## TaTlF8 (#38)
hybrid DFT (HSE06) results
D_calc: 6.387 g/cc
mean nearest-neighbour (NN) spacing: 1.991 angstrom
lattice parameter a: 7.192 angstrom
unit-cell parameter b: 6.544 angstrom
c-axis lattice parameter: 5.937 angstrom
mean distance between the tantalum site and the 6 closest atoms: 1.920 angstrom